Calculated properties

When F6 In1 La1 (R-3) is calculated with GGA-PBEsol (remark: doubtful), the reciprocal of the direction-averaged inverse hole effective mass is 1.516 m_e. When Ba1 O8 Sr1 Y4 (F-43m) is calculated with GGA-PBEsol, the reciprocal of the direction-averaged inverse hole effective mass is 1.542 m_e, the Hill-averaged shear modulus G_H is 37.21 GPa, the VRH-averaged elastic modulus E is 100.7 GPa, the highest zone-center phonon frequency of the computed cell is 560.2 1/cm, the formation energy referenced to the Fd-3m phases of BaY2O4 and SrY2O4 is 2.662 meV per atom and the polycrystalline Poisson's ratio ν (Hill average) is 0.353. We ran AK13 on MgGa2HfO6 (R3) (remark: doubtful) and found that its reciprocal of the direction-averaged inverse hole effective mass is 2.616 m_e. When Ge1 S6 Si2 (Fdd2) is calculated with DFT-LDA (remark: doubtful), the reciprocal of the direction-averaged inverse hole effective mass is 1.749 m_e. When Al1 Au1 Te2 (I-42d) is calculated with r2SCAN+SOC, the reciprocal of the direction-averaged inverse hole effective mass is 0.132 m_e. We ran DFT-LDA on HfZrPtS6 (P3m1) (remark: doubtful: the gap is so narrow that the bands may be inverted) and found that its reciprocal of the direction-averaged inverse hole effective mass is 0.725 m_e. We ran r²SCAN on KIn2F7 (Cmmm) (remark: doubtful) and found that its reciprocal of the direction-averaged inverse hole effective mass is 4.506 m_e. When Hf2 S5 Se1 Sn1 (P3m1) is calculated with r2SCAN+D3(BJ), the reciprocal of the direction-averaged inverse hole effective mass is 0.333 m_e. We ran HLE17 on As2 Ba1 Bi1 (C2/m) and found that its reciprocal of the direction-averaged inverse hole effective mass is 0.940 m_e. When CuCdGaS3 (Cm) is calculated with SOGGA (remark: doubtful), the reciprocal of the direction-averaged inverse hole effective mass is 0.227 m_e. We ran GGA-PBEsol on Na2 Se3 Ti1 (Imm2) (remark: doubtful) and found that its reciprocal of the direction-averaged inverse hole effective mass is 1.004 m_e. We ran GGA-PBEsol on Ge4 S3 Se2 Sr1 (Immm) and found that its reciprocal of the direction-averaged inverse hole effective mass is 0.087 m_e. When Ba4 Bi4 In1 Tl3 (Cm) is calculated with GGA-PBEsol, the reciprocal of the direction-averaged inverse hole effective mass is 0.410 m_e, the Hill-averaged shear modulus G_H is 15.09 GPa, the VRH-averaged elastic modulus E is 38.59 GPa, the polycrystalline Poisson's ratio ν (Hill average) is 0.279 and the polycrystalline P-wave velocity is 2.548 km/s. When lithium aluminum disulfide (R-3m) is calculated with r²SCAN, the reciprocal of the direction-averaged inverse hole effective mass is 0.688 m_e. When Mg3 S2 Te4 Zn3 (P3m1) is calculated with GGA-PBEsol, the reciprocal of the direction-averaged inverse hole effective mass is 0.313 m_e, the Hill-averaged shear modulus G_H is 15.99 GPa, the VRH-averaged elastic modulus E is 43.08 GPa, the elastic modulus C11 is 70.40 GPa and the elastic modulus C12 is 36.01 GPa. When Bi3 In3 S2 Se2 Te5 (Cm) is calculated with MGGAC, the reciprocal of the direction-averaged inverse hole effective mass is 0.547 m_e.